Calculated properties

Crystal; Symmetry; Functional; Volume [Å³/atom]
VNiCl4I2; C2/m; rVV10; 27